Computed values

OH-terminated wz-CoO(0001), 5.7 bridge-bonded OH per nm², a model for cobalt's native oxide, reaction [C2H5O]* + Ru(tmm)(CO)3 → [C2H5O]Ru(tmm)(CO)2* + CO (Ru(tmm)(CO)3 = tricarbonyl(trimethylenemethane)ruthenium) at a full inhibitor layer of ethanol (bound by EtOH + OH* → C2H5O* + H2O; 5.7 per nm²), less one molecule per cell,, simulation cell cross-section 1.40 nm² / rev-vdW-DF2//r2SCAN+rVV10 (remark: not checked against measurements; from a constrained structure, not a true saddle; other bonds change too; this method nearly closes the oxide's gap) / transition-state energy referenced to the reactants at infinite separation 3.03 eV / ΔE‡ (from the adsorbed state) 3.33 eV
β-Si3N4(0001) with 6.0 Si-H/nm² and 6.0 NH/nm², reaction Si-H* + Ru(tmm)(CO)3 → Si-Ru(CO)3(tmm·H)* (Ru(tmm)(CO)3 = tricarbonyl(trimethylenemethane)ruthenium), surface cell area 1.50 nm², p = 10 Pa / transition-state theory on optB88-vdW//r2SCAN+rVV10 (remark: r2SCAN+rVV10 missed its lab check on sticking probabilities; from a constrained structure, not a true saddle; with estimated vibrations) / log10 k_fwd (k_fwd in s⁻¹, adsorbed reactant) at 250 °C -6.5
pristine (100) surface of TiN, reaction [C4H6O2]H* + RuO4 → [C4H6O2]ORuO2(OH)* at a full inhibitor layer of butanoic acid (bound by nPrCOOH → C4H7O2* + ½ H2; 5.6 per nm²), surface cell area 1.78 nm², p = 10 Pa / transition-state theory on rev-vdW-DF2//r2SCAN+rVV10 (remark: not checked against measurements; an unconfirmed saddle; each molecule is taken to wait as the bound ion; with estimated vibrations) / log10 of the back-reaction rate constant in s⁻¹ at 250 °C 0.8
clean W(110), WOCl4 adsorbed on a full inhibitor layer of butanethiol (bound by BuSH → C4H9S* + ½ H2; 6.1 per nm²), less one molecule per cell,, simulation cell cross-section 1.48 nm² / transition-state theory on rev-vdW-DF2//r2SCAN+rVV10 (remark: not checked against measurements; it binds more strongly between the inhibitors; the adsorbed precursor is ionized, so this holds only at about one per cell; the reference layer relaxed to a lower form; with estimated vibrations) / Arrhenius activation energy for molecular desorption (400 °C) 1.32 eV / log10 k_des (k_des in s⁻¹) for desorption of the intact molecule at 250 °C 4.0 / log10 k_des (k_des in s⁻¹) for desorption of the intact molecule at 400 °C 6.8 / log10 k_des (k_des in s⁻¹) for desorption of the intact molecule at 550 °C 8.6
clean Mo(110), reaction MoF6 → MoF6* (between the inhibitors) at a full inhibitor layer of trimethoxy(propyl)silane (bound by Si(nPr)(OMe)3 → SiC5H13O2* + CH2O* + ½ H2; 2.0 per nm²), surface cell area 1.54 nm², p = 10 Pa / transition-state theory on optB88-vdW//r2SCAN+rVV10 (remark: not checked against measurements; from a constrained structure, not a true saddle; the adsorbed precursor is ionized, so this holds only at about one per cell; the top may be a constrained point on the way into the layer; with estimated vibrations) / Arrhenius activation energy for reaction from the adsorbed state (400 °C) 0.36 eV / log10 k_fwd (k_fwd in s⁻¹, adsorbed reactant) at 400 °C 9.5
a-HfO2 with a surface OH coverage of 6.7 per nm², reaction O-H* + HfCpCl3 → O-Hf(C5H5)Cl2* + HCl (HfCpCl3 = trichloro(cyclopentadienyl)hafnium) at a full inhibitor layer of aniline (bound by aniline + OH* → C6H6N* + H2O; 4.2 per nm²), surface cell area 1.19 nm², p = 10 Pa / transition-state theory on r2SCAN+rVV10 (remark: not checked against measurements; a higher saddle may lie on the way; from a constrained structure, not a true saddle; one patch of a glass that a learned potential made; the products lie above the transition state; with estimated vibrations) / log10 of the frequency factor for reaction of the adsorbed molecule in s⁻¹ at 250 °C 11.1 / log10 k_fwd (k_fwd in s⁻¹, adsorbed reactant) at 250 °C -12.6
clean Co(0001), reaction Hf(NMe2)4 → C8H23HfN4* + H* (by C-H scission; Hf(NMe2)4 = tetrakis(dimethylamido)hafnium) at a full inhibitor layer of butanal (bound by butanal → C4H7O* + ½ H2; 6.1 per nm²), less one molecule per cell,, simulation cell cross-section 1.47 nm² / rev-vdW-DF2//r2SCAN+rVV10 (remark: not checked against measurements; a product has no bond to the surface, and might desorb; the inhibitors move aside, over an unknown barrier; the reference layer relaxed to a lower form) / ΔE, separated reactants → adsorbed products 0.48 eV
a-Al2O3 with a surface OH coverage of 7.2 per nm², reaction [C6H6N]* + GaCl3 → Cl* + [C6H6N]GaCl2 at a full inhibitor layer of aniline (bound by aniline + OH* → C6H6N* + H2O; 4.5 per nm²), surface cell area 1.11 nm², p = 10 Pa / transition-state theory on optB88-vdW//r2SCAN+rVV10 (remark: not checked against measurements; an unconfirmed saddle; one patch of a glass that a learned potential made; the slab has a lower form; with estimated vibrations) / log10 k_fwd (k_fwd in s⁻¹, adsorbed reactant) at 250 °C -3.6
a-SiO2 with a surface OH coverage of 4.1 per nm², reaction O-[C10H23Si]* + Hf(NMe2)4 → O-Hf(NMe2)3* + [C10H23Si]NMe2 (Hf(NMe2)4 = tetrakis(dimethylamido)hafnium) at a full inhibitor layer of (dimethylamino)dimethyl(octyl)silane (bound by SiMe2(nOct)(NMe2) + H* → SiC10H23* + C2H7N; 2.8 per nm²), surface cell area 1.45 nm², p = 10 Pa / transition-state theory on optB88-vdW//r2SCAN+rVV10 (remark: not checked against measurements; one patch of a glass that a learned potential made; the slab has a lower form; with estimated vibrations) / log10 k_fwd (k_fwd in s⁻¹, adsorbed reactant) at 250 °C -19.5
a-Ta2O5 with a surface OH coverage of 4.7 per nm², reaction O-[C5H13O2Si]* + MoCl5 → O-MoCl4* + [C5H13O2Si]Cl at a full inhibitor layer of trimethoxy(propyl)silane (bound by Si(nPr)(OMe)3 + H* → SiC5H13O2* + CH4O; 1.6 per nm²), surface cell area 1.27 nm², p = 10 Pa / transition-state theory on optB88-vdW//r2SCAN+rVV10 (remark: not checked against measurements; an unconfirmed saddle; one patch of a glass that a learned potential made; the slab has a lower form; with estimated vibrations) / log10(net TOF / s⁻¹) at 250 °C, without competing reactions -5.4 / log10(net TOF / s⁻¹) at 400 °C, without competing reactions -4.3 / log10(net TOF / s⁻¹) at 550 °C, without competing reactions -3.6
Si(100)-(2×1), with one Cl on each dimer atom, reaction Ru(tmm)(CO)3 → Ru(tmm)(CO)2* + CO (Ru(tmm)(CO)3 = tricarbonyl(trimethylenemethane)ruthenium), 1.18 nm² cell / r2SCAN+rVV10 (remark: not checked against measurements) / ΔE, separated reactants → adsorbed products 1.20 eV / reaction energy from the separated reactants to the separated products 1.34 eV / desorption energy of the gaseous by-product 0.14 eV
clean Cu(111), (1-ethyl-1,4-cyclohexadiene)(ethylbenzene)ruthenium adsorbed on a full inhibitor layer of butanethiol (bound by BuSH → C4H9S* + ½ H2; 6.1 per nm²), less one molecule per cell,, simulation cell cross-section 1.48 nm² / transition-state theory on r2SCAN+rVV10 (remark: not checked against measurements; with estimated vibrations) / log10 k_des (k_des in s⁻¹) for desorption of the intact molecule at 150 °C 12.3
bare Ru(0001), bis(cyclopentadienyl)dimethylhafnium adsorbed on a full inhibitor layer of (dimethylamino)trimethylsilane (bound by SiMe3(NMe2) → SiC5H14N* + ½ H2; 1.9 per nm²), less one molecule per cell,, 1.57 nm² cell / rev-vdW-DF2//r2SCAN+rVV10 (remark: not checked against measurements; the inhibitors move aside, over an unknown barrier) / E_ads of the molecule (negative = bound) -1.14 eV
disordered RuO2 layer on Ru(0001), with 3.8 OH per nm² (a model of ruthenium's native oxide), reaction Ti(NMe2)4 → Ti(NMe2)3* + NMe2* (Ti(NMe2)4 = tetrakis(dimethylamido)titanium), 1.57 nm² cell / RPBE//r2SCAN+rVV10 (remark: not checked against measurements; its electronic state is in doubt; one patch of a glass that a learned potential made; other bonds change too) / ΔE_rxn (separated reactants → adsorbed products, surface annealed) 0.93 eV
pristine C54-TiSi2(001), tetrakis(dimethylamido)hafnium adsorbed on a full inhibitor layer of ethanol (bound by EtOH → C2H5O* + H*; 5.1 per nm²), simulation cell cross-section 1.57 nm² / r2SCAN+rVV10 (remark: not checked against measurements; the slab has a lower form) / E_ads of the molecule (negative = bound) -0.62 eV
amorphous MoO3 with 4.1 OH per nm² (a model of molybdenum's native oxide), reaction RuCp2 → C10H9Ru* + H* (by C-H scission, and then H2O leaves to the gas, taking the surface's OH with it; RuCp2 = bis(cyclopentadienyl)ruthenium), 1.46 nm² cell / r2SCAN+rVV10 (remark: this method missed its lab check on barriers; a lower path may exist; a spin crossing wasn't calculated; a structure isn't fully relaxed; from a constrained structure, not a true saddle; its electronic state is in doubt; one patch of a glass that a learned potential made; the path was followed in a higher electronic state) / transition-state energy referenced to the reactants at infinite separation 0.32 eV